Calculations on the reaction O-La(C5H5)2* + O3 → O-La(C5H5)(C5H5O3)* (oxidant's insertion; following O-H* + LaCp3 → O-La(C5H5)2* + CpH; the grafted La is bonded to two O and two OH of the surface) on silanol-terminated SiO2(101) in the α-cristobalite structure, αOH = 4.9 OH/nm² (single silanols only) (slab model with a 1.63 nm² lateral cell) with RPBE//r2SCAN+rVV10 (remark: not checked against measurements; its electronic state is in doubt) yield an adsorption energy before reaction, E(adsorbed) − E(separated) of 0.05 eV.